solid Nb(C11H19N2)3Cl2 (C11H19N2 has SMILES CC(C)(C)c1cc(C(C)(C)C)[n-]n1), molecular crystal, space group P21/c, 4 formula units per primitive cell; r2SCAN-D4//rev-vdW-DF2 (remark: the same calculation in rev-vdW-DF2 missed its lab check on differences between like compounds); static sublimation energy (no vibrations) 149.5 kJ/mol; sublimation enthalpy at 298 K (estimated as the static energy minus 2RT) 144.5 kJ/mol; D4 dispersion part of the static sublimation energy 112.7 kJ/mol
the sublimation Mg2(hmds)2(C7H12N3)2(s) → Mg2(hmds)2(C7H12N3)2(g) (C7H12N3 has SMILES C1CN=C2[N-]CCCN2C1), molecular crystal, space group Pbca, 4 formula units per primitive cell, an ordered model of a disordered crystal; r2SCAN+rVV10//rev-vdW-DF2 (remark: the same calculation in rev-vdW-DF2 missed its lab check on differences between like compounds); static sublimation energy (no vibrations) 202.0 kJ/mol; sublimation enthalpy at 298 K (estimated as the static energy minus 2RT) 197.1 kJ/mol
solid Fe(C8H13SeSi)(C5H5) (C8H13SeSi has SMILES C[Si](C)(C)[Se]c1ccc[cH-]1), molecular crystal, space group Pnma, 4 formula units per primitive cell; rev-vdW-DF2 (remark: this method missed its lab check on differences between like compounds; this functional's sublimation energies depend on the pseudopotentials); static sublimation energy (no vibrations) 113.4 kJ/mol; sublimation enthalpy at 298 K 108.4 kJ/mol; energy to separate the crystal into unrelaxed molecules 115.7 kJ/mol; energy change of a free molecule on relaxing from its shape in the crystal -2.3 kJ/mol
sublimation In2(C5H9O2)2(C4H9)4(s) → In2(C5H9O2)2(C4H9)4(g) (C5H9O2 has SMILES [O-]CC1CCCO1, C4H9 has SMILES [CH2-]C(C)C), molecular crystal, space group P-1, 1 formula unit per primitive cell, hypothetical packing copied from the Al analogue; r2SCAN+rVV10//rev-vdW-DF2 (remark: the same calculation in rev-vdW-DF2 missed its lab check on differences between like compounds); static sublimation energy (no vibrations) 174.2 kJ/mol; sublimation enthalpy at 298 K 171.4 kJ/mol